HSE06@PBE run on WSeTe, two-dimensional crystal, +1% uniaxial strain along the shortest lattice vector, other dimensions fixed finished: conduction band minimum below the vacuum level = 3.13 eV